Al(CH3)2Cl* → Al(CH3)2* + Cl* on Al/Ni-terminated NiAl(110) with 7.5 Cl/nm² preadsorbed (0.94 nm² cell) was studied in optB88-vdW//rev-vdW-DF2 (remark: the same calculation in rev-vdW-DF2 missed its lab check on clean surfaces' barriers; the layer rearranges into a higher form than its reference, and a lower one may exist; an adsorbed state may be short-lived; no saddle was found on the path), where its barrier along the proposed path, relative to the adsorbed reactant equals 0.93 eV. Within DFT-r2SCAN, Ta on Hf's site next to interstitial O in HfZrO4 (Pc) (polar orthorhombic phase, Hf and Zr in alternate (001) planes, charge -1, atom: Ta with 8 O at 1.96 to 2.29 Å, part of the defect) is found to have a ground-state Bader charge of Ta of 2.93 e. Within r2SCAN ΔSCF on r2SCAN+rVV10 geometries, a surface Ni atom (bonded to 4 Si, and to I and Ti of the adsorbate; 0.2 Å above the adsorbate-free surface's top heavy atom) beside reacted TiI4 (split into I2Ti (on Ni and Si), I (on Si) and I (on Ni)) on clean NiSi(010) slab (Miller indices referred to the Pnma cell with b shortest) (coverage 0.89 per nm²) (remark: its lab check passed, but had no case like this; the thin slab distorts; the surface is metastable, as it has a lower form; other products may be lower) is found to have a Ni 2p3/2 relative binding energy (substrate line set to zero) of -0.73 eV, a Ni 2p3/2 XPS shift due to initial-state effects, measured from the substrate's own peak of -0.67 eV and a screening component of the substrate-referenced nickel 2p3/2 binding-energy shift of -0.06 eV. Within transition-state theory on r2SCAN+rVV10, one Sn atom adsorbed on the bare (0001) surface of α-Al2O3 (remark: this method missed its lab check on barriers) is found to have a jump rate per path along the easiest diffusion direction at 25 °C of 690000 s⁻¹, a jump rate per path along the easiest diffusion direction at 100 °C of 1.3e+07 s⁻¹, a jump rate per path along the easiest diffusion direction at 250 °C of 3.5e+08 s⁻¹ and a jump rate per path along the easiest diffusion direction at 400 °C of 2.2e+09 s⁻¹. Within DFT-r2SCAN, the S_O–H_i complex in monoclinic hafnium oxide (P2_1/c, No. 14) (on the O site with 3 Hf neighbours at a mean 2.08 Å, net spin 0 μB at charge +3 and 1 μB at charge +2) (remark: it has rearranged away from the named sites; one charge is never the lowest (negative U); such values missed their lab check) is found to have an emission FWHM at 0 K for electron capture in charge state +3 of 0.59 eV. Within rev-vdW-DF2, the reaction Rh(CH3C(O)CHC(CH2)O)(acac)* → Rh(acac)* + CH3C(O)CHC(CH2)O* on Rh(100) (acac: acetylacetonate) (remark: this method missed its lab check; DFT didn't follow the whole path) is found to have a forward activation barrier from the adsorbed reactant of 1.28 eV. Within DD-r2SCAN, the P_C–P_Si complex in 4H-silicon carbide (P6_3mc, No. 186) (on the hexagonal site of C and the quasi-cubic site of Si, net spin 1 μB at charge +1 and 0 μB at charge 0) (remark: one charge is never the lowest (negative U); such values missed their lab check) is found to have an energy released on relaxing charge state +1 from the equilibrium geometry of charge state 0 to its own of 0.86 eV, a HR factor, q = +1, starting at the q = 0 geometry of 16, an effective mode energy in charge state +1, one-dimensional +1/0 configuration coordinate of 50 meV, an energy released on relaxing charge state 0 from the equilibrium geometry of charge state +1 to its own of 0.62 eV, a HR factor, q = 0, starting at the q = +1 geometry of 12 and an effective mode energy in charge state 0, one-dimensional +1/0 configuration coordinate of 49 meV. Within r2SCAN+rVV10, ZrCp(NMe2)3 adsorbed on bare CoSi2(111), ending in a Si-Co-Si trilayer (coverage 0.91 per nm², intact) (remark: partly dissociated, with a bond stretched by over 18%) is found to have a slab deformation energy of 0.25 eV. One He atom in amorphous TiSi2O6 (at one cell's lowest site, centred 2.76 Å from the nearest atom of the undisturbed glass, closest contact He to O 2.84 Å) was studied in PBE0-D3(BJ) on r2SCAN+rVV10 geometries (remark: not checked against measurements; a learned potential made the glass; bonds of the glass change; counted from a lower form of the glass), where its gas insertion energy E_ins (w.r.t. the free gas, negative for binding) equals -0.04 eV. A surface O atom (bonded to H and Si, and to B of the adsorbate; 3.3 Å below the adsorbate-free surface's top heavy atom) beside intact adsorbed BH3 on α-cristobalite SiO2(101) with 2.4 OSiMe3 and 2.4 OH per nm² (coverage 0.61 per nm²) was studied in PBEsol ΔSCF on r2SCAN+rVV10 geometries (remark: its lab check passed, but had no case like this; one of several forms of this termination; at best metastable, as a reacted form is lower), where its E_B(O 1s) (adsorbate-free surface E_vac = 0, calibrated to one experimental line) equals 539.23 eV and its O 1s relative binding energy (substrate line set to zero) equals 2.01 eV. Within DFT-r2SCAN, Mo substituting for Ru at the coincidence interface of RuAl(110) with O-terminated α-quartz SiO2(0001) (one solute atom per 1.26 nm², matched at 10:6 surface cells, rotated by 0°, SiO2 strained by 1.1% and -1%) (remark: this method missed its lab check; an idealized interface, with no sites tried inside the SiO2; the partner has distorted; may not be fully relaxed; the host has moments that may be an artifact; the interface was relaxed in a higher electronic state; the conductor would break within itself first; the fracture surfaces are metastable; the bare oxygen-rich face may have a lower form) is found to have a Δ(2γ_int) per solute atom in the Rice-Wang model, solute on the RuAl fracture surface (negative = embrittling) of 0.23 eV and a shift in the work of separation per unit interface area due to segregation, for cleavage leaving the solute on RuAl of 0.03 J m⁻². Within DFT-HSE06, t-phase ZrO2 (P42/nmc) with 6.25% Ho (cation-site basis) and 1.56% compensating O vacancies (O-site basis) (stress-free, one quasi-random Zr30Ho2O63 cell) (remark: not checked against measurements; 4f levels left out) is found to have a calculated E_gap (counting any defect levels) of 5.68 eV. Within HISS, the point defect Sr_Ga in beta-gallium oxide (on the Ga site with 6 O neighbours at a mean 2.00 Å, net spin 1 μB at charge 0 and 0 μB at charge -1) (remark: the same atoms are lower as another defect; such values missed their lab check) is found to have a vertical photoluminescence energy for electron capture at charge 0 of 2.48 eV and a Franck-Condon photoionization energy for electron release from charge -1 of 5.20 eV. Within DFT-PBEsol, rock-salt AlN co-doped with 16.7 at.% Ga and 16.7 at.% Gd (cation basis) (stress-free, one quasi-random Al32Ga8Gd8N48 cell) (remark: not checked against measurements) is found to have a lattice parameter a of 4.282 Å. the gas-phase TS for protolytic formation of Nb(HCOO)(CH3)3Cl from Nb(CH3)3Cl2 and HCOOH with release of HCl (singlet path) was studied in ωB97X-D3(BJ), where its breaking niobium–chlorine bond distance equals 2.91 Å, its breaking-bond Nb-Cl MBO equals 0.39, its breaking hydrogen–oxygen bond distance equals 1.36 Å, its breaking-bond H-O MBO equals 0.28, its forming Nb–O bond length equals 2.07 Å and its MBO of the forming Nb–O bond equals 0.55. the H3PO4-assisted aqueous-phase reaction Ge(GeH3)2(OH)-GeH3 + H2O (Ge–Ge cleavage, Ge cluster model) (3 further explicit waters, etchant at 1 mol/L, an alternative to the lowest path found, direct path with no adduct) was studied in ωB97M-V/C-PCM//B3LYP-D4 (remark: this method missed its lab check; ωB97M-V's barriers for Ge and SiGe are far above those from measured etch rates), where its Gibbs energy of activation at 25 °C taken as the largest increase from the reactants or any preceding minimum equals 167.2 kJ/mol.